Computed values

formula, space group, theory, calculated band-gap energy [eV]
RbKCl2, P4/mmm, PBE, 4.88